With HSE06, we obtain for MgAuZn2Se4 [I-42m] a volume of 24.5 Å³/atom.
Calculations on Ga6AsSb5 [P3m1] with LDA (VWN) yield a theoretical band gap of 0.00 eV.
With LDA, we obtain for kesterite AgCuZnSnSe4 (remark: doubtful: it includes the strain energy of another functional's geometry) an energy of formation of -0.31 eV/atom.
Calculations on ZrTiSi2 [Pmc21] with HISS yield a density of states within about 0.2 eV of the Fermi level of 0.178 states/eV per atom.
Calculations on InAl3N2As2 [P3m1] with r2SCAN yield a lowest optical phonon at the zone centre (negative if imaginary) of 52.52 cm⁻¹.
Calculations on Au2AgZn [Fm-3m] (under 16 GPa) with SCAN+rVV10 yield a volume of 14.8 Å³/atom.
Calculations on Ca3S2Te [P-3m1] with PBEsol+D3(BJ) (remark: without LO-TO splitting) yield a top optical phonon of 303 cm-1.
With r2SCAN, we obtain for Co4AsP3SeS3 [R3] a hole mass (harmonic mean over directions) of 0.491 m_e, a highest zone-centre vibration of the computed cell of 453.0 cm⁻¹ and an energy of mixing from Co4P4SeS3 and Co4As4SeS3 in the R3 structure of 17.05 meV/atom.
With PBEsol, we obtain for BaSrScSbO6 [F-43m] an energy of formation of -2.77 eV/atom.
With HSE06, we obtain for Ta2Nb [I4/mmm] a bulk modulus of 197 GPa.
Calculations on LaN2 [C2/c] with SevenNet-0 (machine-learned potential) (remark: without LO-TO splitting) yield a top optical phonon of 1267 cm-1.
With TPSS, we obtain for VSe (vanadium(II) selenide) [P63/mmc] (ε_biax = -2.4% in the (0001) plane) (remark: not the ground state) a theoretical band gap of 0.00 eV.
Calculations on CuHg2GaS4 [I-4] with PET-OMAD-S (machine-learned potential) yield a volume of 21.5 Å³/atom.
With HSE06, we obtain for NbCu2 [I4/mmm] a volume of 14.0 Å³/atom.
Calculations on Na2ZnSiS2Se2 [Fmm2] (-1.2% biaxial strain in the (010) plane) with r2SCAN (remark: without LO-TO splitting) yield a top optical phonon of 493 cm-1.
With TM, we obtain for KLiCdS2 [P3m1] a mean electron mass of 0.24 m_e.
Calculations on TaAu [P4/nmm] with r2SCAN+SOC yield a density of states within about 0.2 eV of the Fermi level of 0.944 states/eV per atom.
With PBEsol, we obtain for GeSn2SiO8 [Cmm2] a volume of 10.3 Å³/atom.
Calculations on GaAlSeS [P3m1] with PBEsol on HSE06 bands+SOC yield an electron mobility at 300 K (mean over directions) of 53.28 cm²/(V s), an electron mobility at 300 K (in the basal plane) of 53.41 cm²/(V s), an electron mobility at 300 K (along c) of 53.00 cm²/(V s), an electron mobility at 300 K (in the strained plane, on average) of 53.41 cm²/(V s), an electron mobility at 300 K (normal to the strained plane) of 53.00 cm²/(V s) and a hole mobility at 300 K (mean over directions) of 52.16 cm²/(V s).
With SCAN, we obtain for Al4P3Sb [P3m1] a theoretical band gap of 0.59 eV.
With PBEsol, we obtain for TaVTi4Ga2 [I4/mmm] ((001) plane strained biaxially by +2%, remaining dimensions unchanged) (remark: without LO-TO splitting) a top optical phonon of 267 cm-1.
Calculations on NbIrSn [F-43m] (ε_biax = -1.6% in the (001) plane) with PBEsol yield a volume of 19.2 Å³/atom.
Calculations on PdNiO2 [R-3m] with PET-OMat-S (machine-learned potential) (remark: without LO-TO splitting) yield a top optical phonon of 625 cm-1.
Calculations on LaRh2PtB [P4/mmm] (on the lattice of YRh2PtB) with PBEsol yield a mean distance to the nearest neighbour of 2.263 Å and a mean distance from the La site to its 12 nearest neighbours of 2.958 Å.